Calculated properties

According to HSE06 ΔSCF on r²SCAN+rVV10 geometries, a Si atom (in a molecule with no bond to the surface; bonded to O and 3 C) of intact adsorbed SiMe3(OMe) on Si(100)-(2×1) with every dimer capped by one OH and one H, the OH groups aligned on one side of the row (adsorbed at an areal density of 0.85/nm²) (remark: not checked against measurements; the surface is metastable, as it has a lower form) has a core-level Si 2p3/2 binding-energy shift (relative to Si bonded to O and 3 C in gaseous SiMe3(OMe)) of -0.10 eV.
At the RPBE ΔSCF on r²SCAN+rVV10 geometries level, a Si atom (bonded to 3 H and N, and to 2 Mo of the surface) of intact adsorbed SiH3(NEt2) on clean Mo(110) (adsorbed at an areal density of 0.89/nm²) (remark: not checked against measurements; at best metastable, as a reacted form is lower) shows a core-level Si 2p3/2 binding-energy shift (relative to Si bonded to 3 H and N in gaseous SiH3(NEt2), after adding the adsorbate-free surface's work function) of -1.71 eV.